Simulation summary

1. surface decomposition of CH3CCH* to CH3CC* + H* on the Al termination of RuAl(100): harmonic transition-state theory on r2SCAN+rVV10//rev-vdW-DF2 (remark: the same calculation in rev-vdW-DF2 missed its lab check on barriers; the program warned about an electronic state) base-10 logarithm of the forward reaction rate constant in s⁻¹ at 200 °C 6.2, base-10 logarithm of the forward reaction rate constant in s⁻¹ at 300 °C 7.5, base-10 logarithm of the forward reaction rate constant in s⁻¹ at 400 °C 8.4
2. dissociation of adsorbed Ta(CO)2 into adsorbed Ta(CO) and CO on the Si-terminated TaSi2(10-12) surface: harmonic transition-state theory on rev-vdW-DF2 (remark: this method missed its lab check on barriers; the barrier may be too low, as DFT didn't follow the whole path) base-10 logarithm of the forward reaction rate constant in s⁻¹ at 200 °C 6.9, base-10 logarithm of the forward reaction rate constant in s⁻¹ at 300 °C 7.8, base-10 logarithm of the forward reaction rate constant in s⁻¹ at 400 °C 8.5
3. Ru(CO)* → Ru* + CO* on the Ru(0001) surface: harmonic transition-state theory on RPBE//rev-vdW-DF2 base-10 logarithm of the forward reaction rate constant in s⁻¹ at 200 °C 9.6, base-10 logarithm of the forward reaction rate constant in s⁻¹ at 300 °C 10.2, base-10 logarithm of the forward reaction rate constant in s⁻¹ at 400 °C 10.6, lg(k_rev/s⁻¹) at 300 °C, site-normalised, unit coverages 8.0
4. loss of one H atom from adsorbed CH3OH to the Mo(110) surface, leaving CH3O* and H*, at a fluorine precoverage of 7.1 atoms per nm², 1.12 nm² of surface per periodic cell: harmonic transition-state theory on rev-vdW-DF2 (remark: this method missed its lab check on clean surfaces' barriers; the barrier may be too high, as the path starts above the reactants' lowest state; the layer rearranges into a higher form than its reference, and a lower one may exist) base-10 logarithm of the forward reaction rate constant in s⁻¹ at 200 °C 9.0, base-10 logarithm of the forward reaction rate constant in s⁻¹ at 300 °C 9.8, base-10 logarithm of the forward reaction rate constant in s⁻¹ at 400 °C 10.4, lg(k_rev/s⁻¹) at 300 °C, site-normalised, unit coverages -0.9